half-Heusler MnIrSb (space group F-43m)
functional: DFT (r2SCAN)
Re εr at 633 nm wavelength: 8.0
optical dielectric constant (imaginary part, 633 nm): 13

cubic La3CaN4 (space group Pm-3m)
functional: DFT (r2SCAN)
Re εr at 633 nm wavelength: 3.5
optical dielectric constant (imaginary part, 633 nm): 3.8